Calculated properties

Crystal & Symmetry & System & Theory & Remark & Surface energy γ [J/m2] \\
\hline
BiLaO$_{3}$(10$\bar{1}$1) slab & R$\bar{3}$ & 10.2 Å film & SCAN & doubtful: it includes the strain energy of another functional's geometry & 0.8 \\
AsB$_{3}$P$_{2}$(11$\bar{2}$0) slab & P3m1 & 8.1 Å film & HSE06 & doubtful: it includes the strain energy of another functional's geometry & 1.9 \\
Ca$_{4}$PSn(101) slab & P4/mmm & 12.3 Å film & HISS+SOC & doubtful: it includes the strain energy of another functional's geometry & 0.5 \\
Ag$_{5}$Pt$_{4}$(100) slab & I4/mmm & 8.5 Å film & r²SCAN+SOC & doubtful: it includes the strain energy of another functional's geometry & 1.4 \\
CaBe2Ge2-type Pd$_{2}$Sb$_{2}$Sr(100) slab & - & 13.9 Å film & MS-B86bl & doubtful: it includes the strain energy of another functional's geometry & 0.7 \\
ClIPb(100) slab & P4/nmm & 9.5 Å film & LDA & doubtful: it includes the strain energy of another functional's geometry & 0.3 \\
Au$_{2}$InMg$_{4}$(10$\bar{1}$1) slab & R$\bar{3}$m & 11.9 Å film & r²SCAN+SOC & doubtful: it includes the strain energy of another functional's geometry & 0.8 \\
ilmenite-type O$_{3}$SiZn(11$\bar{2}$0) slab & - & 7.1 Å film & r²SCAN+D3(BJ)-ATM & doubtful: it includes the strain energy of another functional's geometry & 1.4 \\
B$_{2}$HfNi$_{2}$(100) slab & I4/mmm & 6.8 Å film & PET-OMat-S (machine-learned potential) & - & 2.7 \\
Ge$_{2}$La$_{2}$NSc$_{2}$(100) slab & I4/mmm & 4.4 Å film & PBEsol & - & 1.3 \\
Co$_{2}$Ni$_{3}$Pt$_{4}$(001) slab & C2/m & 12.8 Å film & HSE06 & doubtful: it includes the strain energy of another functional's geometry & 1.1 \\
AlGeO3 & P-31m & (10-10) surface, 4.2 Å film & r²SCAN & - & 1.5 \\